At the r²SCAN level, HfPdAu (Cmmm, No. 65) shows an interband ε2 (0.5 eV) of 29, an interband ε2 (0.75 eV) of 17, an interband ε2 (1 eV) of 13, an interband ε2 (1.25 eV) of 15, an interband ε2 (1.5 eV) of 9.4 and an interband ε2 (2 eV) of 8.9. At the r²SCAN level, Y$_2$ScRu (Imm2, No. 44) shows an interband ε2 (0.5 eV) of 48, an interband ε2 (0.75 eV) of 41, an interband ε2 (1 eV) of 29, an interband ε2 (1.25 eV) of 24, an interband ε2 (1.5 eV) of 20 and an interband ε2 (2 eV) of 16. According to r²SCAN, PdAuZn$_4$ (C2/m, No. 12) has an interband ε2 (3 eV) of 7.9 and an interband ε2 (5 eV) of 4.3. At the r²SCAN level, NbSnBi (Fddd, No. 70) shows an interband ε2 (3 eV) of 23 and an interband ε2 (5 eV) of 12. At the r²SCAN level, SrMgAgGa$_2$ (Imm2, No. 44) shows an interband ε2 (0.5 eV) of 36, an interband ε2 (0.75 eV) of 24, an interband ε2 (1 eV) of 17, an interband ε2 (1.25 eV) of 17, an interband ε2 (1.5 eV) of 19 and an interband ε2 (2 eV) of 20. According to r²SCAN, Ga$_5$Al$_2$ (P4/mbm, No. 127) has an interband ε2 (3 eV) of 7.3 and an interband ε2 (5 eV) of 1.4. At the r²SCAN level, VSi (P2$_1$3, No. 198) shows an interband ε2 (3 eV) of 14 and an interband ε2 (5 eV) of 9.9. At the r²SCAN level, BaIn$_2$Sn$_6$ (Immm, No. 71) shows an interband ε2 (0.5 eV) of 91, an interband ε2 (0.75 eV) of 53, an interband ε2 (1 eV) of 37, an interband ε2 (1.25 eV) of 31, an interband ε2 (1.5 eV) of 33 and an interband ε2 (2 eV) of 28. At the r²SCAN level, In$_5$Sb (Cmmm, No. 65) shows an interband ε2 (3 eV) of 6.2 and an interband ε2 (5 eV) of 1.8. According to r2SCAN+rVV10, Ba$_2$SiS (Cmcm, No. 63) has an interband ε2 (3 eV) of 5.8 and an interband ε2 (5 eV) of 5.7. According to r2SCAN+rVV10, Ca$_2$YSe$_3$ (P$\bar{3}$m1, No. 164) has an interband ε2 (3 eV) of 0.53 and an interband ε2 (5 eV) of 6.3. At the r²SCAN level, Sc$_2$MgIr$_4$Ga (P4/mmm, No. 123) shows an interband ε2 (3 eV) of 12 and an interband ε2 (5 eV) of 16. At the r²SCAN level, BaPdAl$_9$ (P6$_3$/mmc, No. 194) shows an interband ε2 (0.5 eV) of 74, an interband ε2 (0.75 eV) of 74, an interband ε2 (1 eV) of 65, an interband ε2 (1.25 eV) of 53, an interband ε2 (1.5 eV) of 41 and an interband ε2 (2 eV) of 34. At the r²SCAN level, Mg$_{14}$ZrCu (Amm2, No. 38) shows an interband ε2 (3 eV) of 6.7 and an interband ε2 (5 eV) of 1.5. At the r²SCAN level, Ca$_2$PtZn$_4$Ge$_3$ (P$\bar{4}$m2, No. 115) shows an interband ε2 (3 eV) of 21 and an interband ε2 (5 eV) of 8.1. According to r²SCAN, Pd$_2$SnBi (Pmmn, No. 59) has an interband ε2 (0.5 eV) of 94, an interband ε2 (0.75 eV) of 66, an interband ε2 (1 eV) of 59, an interband ε2 (1.25 eV) of 37, an interband ε2 (1.5 eV) of 24 and an interband ε2 (2 eV) of 14.